Computed values

* SnS₂, two-dimensional structure, parallel bilayer, S-on-S stacking: HSE06 E_vac − E_VBM 7.34 eV
* BiSnSbS₄, two-dimensional structure, 2L, θ = 180°, S aligned over a deeper S atom: rev-vdW-DF2 (remark: doubtful) E_vac − E_VBM 5.94 eV